First-principles data

Sr4Y4Mn2Fe3Zr3O24 (space group Cc), pair: Fe Mn by a learned potential, in random cells that it relaxed and DFT didn't -> MLIP ordering energy (MLIP-relaxed cells, no DFT relaxation) 0.0 meV per atom
MnFe3In4O12 (space group P-6m2), pair: Fe Mn by a learned potential, in random cells that it relaxed and DFT didn't -> MLIP ordering energy (MLIP-relaxed cells, no DFT relaxation) -2 meV per atom